DFT (r2SCAN) gives CdGa32Al3N36 (P3, trigonal) a calculated density of 5.92 g/cc, an energy above the lowest-energy combination of other phases of 40 meV atom⁻¹, a cohesion energy of 4.50 eV/atom and a D(E_F) of 0.14 per eV per atom.
DFT (r2SCAN) predicts that Be5O4Te (C2221) has a calculated density of 3.67 g/cc, an energy above the lowest-energy combination of other phases of 244 meV atom⁻¹, a cohesion energy of 5.49 eV/atom and a D(E_F) of 0.06 per eV per atom.
r2SCAN+rVV10 gives SiBrCl (Cmcm, orthorhombic) a calculated density of 2.41 g/cc, an energy above the lowest-energy combination of other phases of 81 meV atom⁻¹ and a cohesion energy of 3.45 eV/atom.
r2SCAN+U gives Ba7Cu4PdIr4O24 (Cmm2, orthorhombic) a calculated density of 7.57 g/cc and an energy above the lowest-energy combination of other phases of 81 meV atom⁻¹.
r2SCAN+rVV10 predicts that AgHgCd2InTeS4 (C2221, orthorhombic) has a calculated density of 5.67 g/cc, an energy above the lowest-energy combination of other phases of 51 meV atom⁻¹ and a cohesion energy of 2.93 eV/atom.
DFT (r2SCAN) gives Ca(BF4)2 (Pnma, orthorhombic) a calculated density of 2.56 g/cc, an energy above the lowest-energy combination of other phases of 11 meV atom⁻¹ and a cohesion energy of 5.40 eV/atom.
DFT (r2SCAN) gives Ba2Sr2Ca2H7Cl4F (Pccm, orthorhombic) a calculated density of 3.41 g/cc, an energy above the lowest-energy combination of other phases of 38 meV atom⁻¹ and a cohesion energy of 3.61 eV/atom.
DFT (r2SCAN) gives GeIr2O6 (P42/mnm) a calculated density of 9.96 g/cc, an energy above the lowest-energy combination of other phases of 53 meV atom⁻¹ and a cohesion energy of 5.09 eV/atom.
DFT (r2SCAN) gives Sc2CO (Fd-3m) a calculated density of 4.08 g/cc and an energy above the lowest-energy combination of other phases of 18 meV atom⁻¹.
DFT (r2SCAN) predicts that Y5Ni10Ir2 (Imm2) has a calculated density of 8.68 g/cc, an energy above the lowest-energy combination of other phases of 45 meV atom⁻¹, a cohesion energy of 5.20 eV/atom and a D(E_F) of 0.87 per eV per atom.
r2SCAN+rVV10 predicts that NaC (Immm, orthorhombic) has a calculated density of 1.21 g/cc, an energy above the lowest-energy combination of other phases of 24 meV atom⁻¹, a cohesion energy of 4.40 eV/atom and a D(E_F) of 0.30 per eV per atom. In the lab, NaC (I41/acd) shows a density of 1.575 g/cm³ (288 K).
DFT (r2SCAN) predicts that Nb9O (P-3m1, trigonal) has a calculated density of 8.35 g/cc, an energy above the lowest-energy combination of other phases of 43 meV atom⁻¹, a cohesion energy of 6.47 eV/atom and a D(E_F) of 0.91 per eV per atom.
DFT (r2SCAN) gives CuScHf2N4 (P-3m1) a calculated density of 8.67 g/cc, an energy above the lowest-energy combination of other phases of 26 meV atom⁻¹ and a cohesion energy of 6.59 eV/atom.
r2SCAN+rVV10 gives Ca8(HTe)(OH)15 (Cm, monoclinic) a calculated density of 2.38 g/cc, an energy above the lowest-energy combination of other phases of 40 meV atom⁻¹ and a cohesion energy of 4.44 eV/atom.
DFT (r2SCAN) gives La3Sb2Se3 (P21/m, monoclinic) a calculated density of 6.03 g/cc, an energy above the lowest-energy combination of other phases of 78 meV atom⁻¹, a cohesion energy of 4.90 eV/atom and a D(E_F) of 0.22 per eV per atom.
DFT (r2SCAN) gives K2B4N5H (Pnma, orthorhombic) a calculated density of 1.93 g/cc, an energy above the lowest-energy combination of other phases of 14 meV atom⁻¹ and a cohesion energy of 5.40 eV/atom.